amorphous Ga2O3, O atom (bonded to 3 Ga; 2.64 Å from the defect) at an O vacancy holding one H (charge -1; as H on metal; the missing O was bonded to 3 Ga; nearest metals Ga at 1.5 Å, Ga at 1.7 Å, Ga at 2.0 Å, Ga at 3.1 Å and Ga at 3.3 Å); LAK on r2SCAN geometries (remark: such values missed their lab check; a learned potential made the glass; metals trap two of the electrons); quadrupole coupling C_Q of ¹⁷O 4.42 MHz
reaction HfCp2Cl2* → HfCp2Cl* + Cl* on Si-terminated HfSi(210) (axes b < c < a); harmonic transition-state theory on r2SCAN+rVV10//rev-vdW-DF2 (remark: the same calculation in rev-vdW-DF2 missed its lab check on barriers); log10 of the forward rate constant in s⁻¹ (200 °C) 11.3; log10 of the forward rate constant in s⁻¹ (300 °C) 11.5; log10 of the forward rate constant in s⁻¹ (400 °C) 11.6; log10 of the backward rate constant in s⁻¹ (300 °C, per site at unit coverages) 11.6; log10 of the reaction probability per collision from the gas (300 °C) 0.0
θ-Al2O3 (C2/m), Hf migration by the vacancy mechanism, path: the lowest for long-range travel along one line, on Al's site, paired with a vacancy of Al, charge -2; HSE (remark: not checked against measurements); migration barrier 2.47 eV
amorphous SiO2 with 4.1 OH per nm², band of the C-C stretch of CH bonded to two C and Ru (mixed with the bend of CH bonded to two C and Ru; 3 modes per cell) at the reacting site before the step O-H* + O-Ru(EtCp)* → (O)2Ru* + EtCpH (earlier: Ru(EtCp)(dmpd) binds at O-H and loses dmpd as Hdmpd; dmpd = 2,4-dimethylpentadienyl), 1.5 nm² cell; r2SCAN+rVV10 (remark: such values missed their lab check in r2SCAN+rVV10; one small patch, and a learned potential made the glass); harmonic wavenumber of the band's lowest mode 1383 cm-1; harmonic wavenumber of the band's highest mode 1409 cm-1
amorphous phase of In-Ga-Zn-O with 10:1:1 cation stoichiometry, O atom (neighbours Zn at 1.92 Å (which has 4 O), In at 2.06 Å (5 O), In at 2.14 Å (6 O)), quenched structure 3 without defects, reorganized into a lower-energy form, spectrum broadened by 1 eV, energy scale aligned using the measured ZnO peak; LAK with a full core hole on r2SCAN geometries (remark: not checked against measurements; a learned potential made the glass); peak cross-section of the O K-edge absorption (1st of 4 peaks) 0.81 Mb; peak cross-section of the O K-edge absorption (2nd of 4 peaks) 0.80 Mb; peak cross-section of the O K-edge absorption (3rd of 4 peaks) 0.80 Mb; peak cross-section of the O K-edge absorption (4th of 4 peaks) 0.40 Mb
Ni2Al3 (P-3m1), Mg migration by the vacancy mechanism, on Al's site, paired with a vacancy of Al; optB86b-vdW on r2SCAN geometries (remark: not checked against measurements; the host rearranges differently round the pair and the lone vacancy; in the lowest pair an atom of Ni has filled the Al vacancy and left its own site empty); solute-vacancy binding energy (positive if they attract) 0.31 eV
the aqueous cleavage of the Si-N bond of SiF3-N(SiH3)2 (a cluster model of silicon nitride) by HF, 2 further explicit waters, etchant at 1 mol/L, associative path; ωB97M-V/SMD//B3LYP-D4 (remark: this method missed its lab check); Gibbs energy of the third intermediate relative to the separated reactants (adduct, 25 °C) -27.6 kJ/mol; Gibbs energy of the product complex relative to the separated reactants (25 °C) -31.6 kJ/mol
W atom dissolved interstitially in amorphous HfAl2O5, q = +4, cell-to-cell mean; DD-PBE0 on r2SCAN geometries (remark: not checked against measurements; a learned potential made the glass; a saddle is unconfirmed; a lower path may be missing); barrier to migrate 10 Å from its lowest site 6.62 eV
amorphous oxide of Ga and Zn in the atomic ratio 1:5, Zn atom (bonded to 3 O at 1.92 to 1.93 Å), pristine structure from quench run 5; r²SCAN (remark: such values missed their lab check; a learned potential made the glass); quadrupole coupling C_Q of ⁶⁷Zn 45.7 MHz; field-gradient asymmetry η 0.19
clean wurtzite ZnO(10-10), surface O atom (bonded to 2 Zn, and to Si of the adsorbate; 0.1 Å below the adsorbate-free surface's top heavy atom) beside the adsorbed product of the step SiCl3* → SiCl2* + Cl* (earlier: Si2Cl6 dissociates at its bond to SiCl3; SiCl3 = trichlorosilyl), 0.75 nm⁻² coverage; HSE06 ΔSCF on r2SCAN+rVV10 geometries (remark: its lab check passed, but had no case like this; the product may have lower forms); core-level O 1s binding energy (from the vacuum level of the adsorbate-free surface, calibrated to one measured line) 536.76 eV; core-level O 1s binding-energy shift (relative to the substrate's own line) 1.39 eV
initially unpassivated cobalt (0001) surface with hydrogen adsorbed to an areal density of 1.6 atoms/nm², lateral cell area of 0.63 nm²; r2SCAN+rVV10; mean Bader charge before the modification (surface Co bonded to 1 H of the added atoms) -0.02 e; mean Bader charge after the modification (surface Co bonded to 1 H of the added atoms) 0.08 e; mean length of the intact back bonds to Co before the modification (surface Co bonded to 1 H of the added atoms) 2.442 Å; mean length of the intact back bonds to Co after the modification (surface Co bonded to 1 H of the added atoms) 2.456 Å
polar Pca2_1 HfO2(001) slab between the N faces of two VN(111) electrodes shorted together, 8 cation monolayers, rocksalt VN epitaxially strained to the ferroelectric, atomically sharp interfaces, monodomain, P referenced to the Fm-3m fluorite phase; spin-polarized r2SCAN+rVV10 on geometries relaxed without spin (remark: the same calculation in HSE06 missed its lab check; an electrode reconstructed); hole barrier (interface that the polarization points toward) 0.56 eV